Computed values

compound, symmetry, system, functional, result
BaSrGeAs2, P21, +0.75% biaxial strain in the (001) plane, r²SCAN, hole conductivity effective mass (directional harmonic mean) 0.776 m_e; strain energy 0.806 meV per atom; mean in-plane normal stress in the tension-positive convention 0.643 GPa
orthorhombic Mo2NbSnS8, "Amm2, #38", uniaxial strain ∥ [001]: -1.6%, r2SCAN+D3(BJ), maximum distance from Sn to its first-shell neighbors 2.588 Å; mean lateral strain ε_lat 0.452 %